At the r2SCAN level, IrPSe (P213) shows a frequency of the lowest Γ-point optical mode (negative values denote imaginary frequencies) of 129.6 cm⁻¹. According to r2SCAN+D3(BJ), SiP (C2/m) (+3% uniaxial strain along [010]) has a frequency of the lowest Γ-point optical mode (negative values denote imaginary frequencies) of 98.30 cm⁻¹. At the PBEsol level, BaZnGe (P63/mmc) shows a frequency of the lowest Γ-point optical mode (negative values denote imaginary frequencies) of 64.49 cm⁻¹. At the HSE06 level, Y2Sc2Se3S (Pm) shows a frequency of the lowest Γ-point optical mode (negative values denote imaginary frequencies) of 99.85 cm⁻¹. According to PBEsol, Y3CuSnS7 (P63) has a frequency of the lowest Γ-point optical mode (negative values denote imaginary frequencies) of 54.14 cm⁻¹. At the r2SCAN level, Hg2Zn4TeSSe4 (C2) (under +2.4% shear between [100] and [010]) shows a frequency of the lowest Γ-point optical mode (negative values denote imaginary frequencies) of 20.81 cm⁻¹. At the HSE06 level, Li2HgSnSeTe3 (Cm) shows a frequency of the lowest Γ-point optical mode (negative values denote imaginary frequencies) of 34.17 cm⁻¹. According to PBEsol, FrRbTiCl6 (F-43m) has a frequency of the lowest Γ-point optical mode (negative values denote imaginary frequencies) of 41.27 cm⁻¹, an average electronic part of the relative permittivity of 3.332, a long-wavelength index of refraction (isotropic average) of 1.825 and a birefringence (n_e − n_o) of 0.000.